Simulation summary

Compound & Space group & Functional & Result \\
\hline
PdPt2Zn2O8 & C2 & DFT-r2SCAN & ρ 8.364 g/cm3; ⟨dNN⟩ 1.995 Å; lattice parameter a 9.632 Å; b 5.982 Å; cell length c 5.305 Å; angle β between the conventional lattice vectors a and c 101.1 degrees \\
La4PSb3 & Cmmm & DFT-r2SCAN & ρ 5.921 g/cm3; ⟨dNN⟩ 3.174 Å; lattice parameter a 9.122 Å; b 12.88 Å; cell length c 4.545 Å; average distance from Sb to its 6 nearest neighbors 3.250 Å \\
SrAu2AlSn & P4/nmm & DFT-r2SCAN & ρ 9.013 g/cm3; ⟨dNN⟩ 2.785 Å; average distance from Sr to its 17 nearest neighbors 3.547 Å \\
HfTaGe & Pnma & DFT-r2SCAN & ρ 13.25 g/cm3; ⟨dNN⟩ 2.676 Å; lattice parameter a 6.996 Å; b 3.633 Å; cell length c 8.522 Å; average distance from Ta to its 6 nearest neighbors 2.708 Å \\
MnNi2O4 & Fd-3m & DFT-r2SCAN & ρ 5.630 g/cm3; ⟨dNN⟩ 1.918 Å; lattice parameter a 8.231 Å; average distance from Mn to its 4 nearest neighbors 1.886 Å \\
TaNb3Au8 intermetallic & Immm, no. 71 & DFT-r2SCAN & ρ 16.39 g/cm3; ⟨dNN⟩ 2.703 Å; lattice parameter a 4.657 Å; b 8.069 Å; cell length c 10.97 Å; average distance from Nb to its 14 nearest neighbors 2.979 Å \\
Ti6V6CrCu2 intermetallic & Fmmm, no. 69 & DFT-r2SCAN & ρ 5.987 g/cm3; ⟨dNN⟩ 2.575 Å; lattice parameter a 4.330 Å; b 12.99 Å; cell length c 15.23 Å; average distance from Cu to its 8 nearest neighbors 2.659 Å \\
Sc4TlIn3Se8 & R-3m & DFT-HSE06 & ρ 5.474 g/cm3; ⟨dNN⟩ 2.858 Å; lattice parameter a 7.869 Å; cell length c 23.09 Å; average distance from In to its 6 nearest neighbors 3.260 Å; average distance from Tl to its 6 nearest neighbors 3.268 Å \\
Hg4SeS3 & Cm & DFT-PBEsol & ρ 7.743 g/cm3; ⟨dNN⟩ 2.555 Å; lattice parameter a 15.53 Å; b 4.202 Å; cell length c 7.272 Å; angle β between the conventional lattice vectors a and c 117.9 degrees \\
tantalum molybdenum carbide Ta5MoC5 & P1, no. 1 & DFT-r2SCAN & ρ 13.51 g/cm3; ⟨dNN⟩ 2.144 Å; lattice parameter a 5.400 Å; b 5.416 Å; cell length c 5.441 Å; average distance from Mo to its 5 nearest neighbors 2.213 Å \\
Nb4Se7S & P3m1 & r2SCAN+D3(BJ) & ρ 6.119 g/cm3; ⟨dNN⟩ 2.555 Å; lattice parameter a 6.940 Å; cell length c 6.224 Å; average distance from Se to its 3 nearest neighbors 2.600 Å; average distance from S to its 3 nearest neighbors 2.468 Å \\
Hf2Ti2NiPd & Pmn21 & DFT-r2SCAN & ρ 9.825 g/cm3; ⟨dNN⟩ 2.516 Å; lattice parameter a 4.300 Å; b 6.447 Å; cell length c 7.533 Å; average distance from Ni to its 9 nearest neighbors 2.720 Å \\
La2AsN & P4/mmm, no. 123 & DFT-r2SCAN & ρ 6.168 g/cm3; ⟨dNN⟩ 2.908 Å; average distance from N to its 6 nearest neighbors 2.912 Å; average distance from As to its 6 nearest neighbors 2.912 Å \\
AuAgRh2Ba4N2 & I4/mmm, no. 139 & DFT-r2SCAN & ρ 7.187 g/cm3; ⟨dNN⟩ 2.599 Å; lattice parameter a 8.141 Å; cell length c 7.586 Å; average distance from Ag to its 8 nearest neighbors 3.447 Å; average distance from Au to its 8 nearest neighbors 3.447 Å \\
Cd2Mg2Te3Se & C2, no. 5 & DFT-HSE06 & ρ 4.671 g/cm3; ⟨dNN⟩ 2.693 Å; lattice parameter a 14.30 Å; b 6.391 Å; cell length c 6.393 Å; angle β between the conventional lattice vectors a and c 116.5 degrees \\
Ga3Al3In2P6Sb2 & Cm, no. 8 & DFT-r2SCAN & ρ 4.145 g/cm3; ⟨dNN⟩ 2.430 Å; lattice parameter a 27.68 Å; b 4.053 Å; cell length c 7.008 Å; angle β between the conventional lattice vectors a and c 104.7 degrees \\
CuTi6TeSe & P-6, no. 174 & DFT-r2SCAN & ρ 6.173 g/cm3; ⟨dNN⟩ 2.589 Å; lattice parameter a 6.982 Å; cell length c 3.551 Å; average distance from Te to its 9 nearest neighbors 2.804 Å; average distance from Se to its 9 nearest neighbors 2.677 Å \\
BaLaSr2Zn intermetallic & Cmcm, no. 63 & DFT-r2SCAN & ρ 3.908 g/cm3; ⟨dNN⟩ 3.576 Å; lattice parameter a 5.700 Å; b 27.24 Å; cell length c 5.658 Å; average distance from Ba to its 13 nearest neighbors 3.889 Å \\
La2AgAu & Pmn21 & DFT-r2SCAN & ρ 8.633 g/cm3; ⟨dNN⟩ 3.103 Å; lattice parameter a 4.915 Å; b 7.681 Å; cell length c 5.937 Å; average distance from Au to its 9 nearest neighbors 3.180 Å \\
AuPd2Co3Y6C3 & C2/m, no. 12 & DFT-r2SCAN & ρ 7.205 g/cm3; ⟨dNN⟩ 2.322 Å; lattice parameter a 10.06 Å; b 7.029 Å; cell length c 7.901 Å; angle β between the conventional lattice vectors a and c 107.6 degrees \\
IrNiCuAg4 & Cm & DFT-r2SCAN & ρ 11.84 g/cm3; ⟨dNN⟩ 2.616 Å; lattice parameter a 9.416 Å; b 2.707 Å; cell length c 8.223 Å; angle β between the conventional lattice vectors a and c 93.67 degrees \\
In3BP4 & Pmm2, no. 25 & DFT-r2SCAN & ρ 4.604 g/cm3; ⟨dNN⟩ 2.275 Å; lattice parameter a 3.888 Å; b 7.879 Å; cell length c 5.641 Å; average distance from In to its 4 nearest neighbors 2.534 Å \\
tantalum tungsten sulfide Ta2WS6 & C2/m, no. 12 & r2SCAN+D3(BJ) & ρ 7.187 g/cm3; ⟨dNN⟩ 2.410 Å; lattice parameter a 13.00 Å; b 3.352 Å; cell length c 8.356 Å; angle β between the conventional lattice vectors a and c 110.5 degrees \\
chromium gallium sulfide CrGaS3 & Cmc21, no. 36 & r2SCAN+rVV10 & ρ 3.764 g/cm3; ⟨dNN⟩ 2.285 Å; lattice parameter a 3.596 Å; b 18.27 Å; cell length c 5.855 Å; average distance from S to its 3 nearest neighbors 2.358 Å \\